crystal & symmetry & case & method & result \\
\hline
trigonal W$_{3}$VS$_{7}$Te & P3m1 & $\mathrm{Ga_{W}}$ defect (site 1 of 3), site fraction 1/12 & rVV10 & a 3.283 Å; cell length c 25.08 Å; average distance from the impurity site to the 6 nearest atoms 2.482 Å; relative change in volume per atom 0.862 % \\
monoclinic Zn$_{4}$SSe$_{2}$Te & Cm & $\mathrm{Cl_{S}}$ defect, site fraction 1/4 & r2SCAN & a 13.46 Å; unit cell dimension b 4.105 Å; cell length c 7.005 Å; average distance from the impurity site to the 4 nearest atoms 2.610 Å; relative change in volume per atom 2.345 % \\